Computed values

Crystal & Symmetry & System & Method & Remark & Result \\
\hline
α-quartz SiO2 & P3221 & Mg on Si's site next to a vacancy of O, charge +1, spin 1/2, about C1 symmetry, nucleus: O with 1 Si at 1.67 Å and 1 Mg at 1.96 Å, with the most spin & r²SCAN on HSE06 geometries & HSE06, which gave the structure, may spread the hole too far & quadrupole coupling eQVzz/h of ¹⁷O -11.0 MHz; net spin on the atom (in its Voronoi cell) 0.692 electrons \\
monoclinic hafnium(IV) oxide & P2$_{1}$/c, monoclinic & (F$_{\mathrm{O}}$ + F$_{\mathrm{O}}$) complex, charge -1, spin 1/2, on the O site with 3 Hf at a mean 2.08 Å and the O site with 3 Hf at a mean 2.08 Å, about C1 symmetry, nucleus: O with 4 Hf at 2.13 to 2.19 Å, 2.18 Å from the atom with the most spin & DD-PBE0 on HSE06 geometries & the sign means little, as η is near 1 & quadrupole coupling eQVzz/h of ¹⁷O -1.09 MHz \\
theta-aluminum(III) oxide & - & H$_{\mathrm{i}}$, charge 0, spin 1/2, about Cs symmetry, nucleus: O with 4 Al at 1.82 to 2.00 Å, 2.25 Å from the atom with the most spin, mean of 2 alike & r²SCAN on HSE06 geometries & this charge is never the stable one & quadrupole coupling eQVzz/h of ¹⁷O -0.83 MHz; net spin on the atom (in its Voronoi cell) 0.028 electrons \\
c-diindium trioxide & - & Ru$_{\mathrm{In}}$, charge +2, spin 3/2, on the In site with 6 O at a mean 2.18 Å, about S6 symmetry, nucleus: O with 4 In at 2.11 to 2.25 Å, 4.01 Å from the atom with the most spin, mean of 6 alike & r²SCAN on HSE06 geometries & - & quadrupole coupling eQVzz/h of ¹⁷O 1.67 MHz; net spin on the atom (in its Voronoi cell) 0.005 electrons \\
HfSiO4 & I41/amd & Ge on Hf's site, charge -1, spin 1/2, about C2v symmetry, nucleus: O with 1 Si at 1.63 Å, 1 Ge at 2.07 Å and 1 Hf at 2.23 Å, 2.07 Å from the atom with the most spin, mean of 2 alike & DD-PBE0 on HSE06 geometries & this charge is never the stable one; the sign means little, as η is near 1 & quadrupole coupling eQVzz/h of ¹⁷O 4.06 MHz \\
monoclinic zirconium(IV) oxide & - & (V$_{\mathrm{O}}$ + H$_{\mathrm{i}}$) complex, charge -2, spin 1/2, on the O site with 4 Zr at a mean 2.21 Å, about C1 symmetry, nucleus: O with 4 Zr at 2.10 to 2.31 Å and 1 H at 2.27 Å, 4.05 Å from the atom with the most spin & DD-PBE0 on HSE06 geometries & the sign means little, as η is near 1 & quadrupole coupling eQVzz/h of ¹⁷O -0.79 MHz \\
indium gallium zinc oxide & P2/m, monoclinic & (Al$_{\mathrm{Ga}}$ + O$_{\mathrm{i}}$) complex, Ga and Zn ordered in rows, charge +1, spin 1/2, about Cs symmetry, nucleus: O with 1 O at 1.31 Å, 1 Al at 1.95 Å and 1 In at 2.36 Å, part of the defect and with the most spin & PBEsol on HSE06 geometries & the sign means little, as η is near 1 & quadrupole coupling eQVzz/h of ¹⁷O -13.2 MHz \\
ordered Hf$_{0.5}$Zr$_{0.5}$O$_{2}$ & Pc, monoclinic & Cu$_{\mathrm{Hf}}$, polar orthorhombic phase, Hf and Zr in alternate (001) planes, charge +2, spin 3/2, about C1 symmetry, nucleus: O with 2 Hf at 2.09 to 2.14 Å, 1 O at 2.19 Å and 1 Zr at 2.19 Å, 5.66 Å from the atom with the most spin & r²SCAN on HSE06 geometries & a lower, rearranged state exists & quadrupole coupling eQVzz/h of ¹⁷O -4.87 MHz; net spin on the atom (in its Voronoi cell) 0.356 electrons \\
periclase (magnesium monoxide) & - & V$_{\mathrm{O}}$, charge +1, spin 1/2, about Oh symmetry, nucleus: O with 6 Mg at 2.08 to 2.14 Å, 2.08 Å from the atom with the most spin, mean of 12 alike & r²SCAN on HSE06 geometries & - & quadrupole coupling eQVzz/h of ¹⁷O -0.60 MHz; net spin on the atom (in its Voronoi cell) 0.020 electrons \\
wurtzite zinc monoxide & P6$_{3}$mc, hexagonal & (In$_{\mathrm{Zn}}$ + V$_{\mathrm{Zn}}$) complex, charge +1, spin 1, about Cs symmetry, nucleus: O with 4 Zn at 1.96 to 1.98 Å, 3.02 Å from the atom with the most spin, mean of 2 alike & r²SCAN on HSE06 geometries & - & quadrupole coupling eQVzz/h of ¹⁷O -0.67 MHz; net spin on the atom (in its Voronoi cell) 0.041 electrons \\
rutile tin(IV) oxide & - & O$_{\mathrm{i}}$, charge +1, spin 1/2, about C1 symmetry, nucleus: O with 3 Sn at 2.05 to 2.10 Å, 2.67 Å from the atom with the most spin & r²SCAN on HSE06 geometries & - & quadrupole coupling eQVzz/h of ¹⁷O 6.51 MHz; net spin on the atom (in its Voronoi cell) 0.014 electrons \\
cubic Y2O3 & Ia-3 & interstitial O, charge -1, spin 1/2, about C1 symmetry, nucleus: O with 4 Y at 2.23 to 2.30 Å, 2.71 Å from the atom with the most spin & r²SCAN on HSE06 geometries & this charge is never the stable one & quadrupole coupling eQVzz/h of ¹⁷O -0.90 MHz; net spin on the atom (in its Voronoi cell) 0.054 electrons \\